First-principles data

| formula | space group | functional | Debye temperature (elastic) [K] |
|---|---|---|---|
| La2NSeF | C2/m | GGA-PBEsol | 268.0 |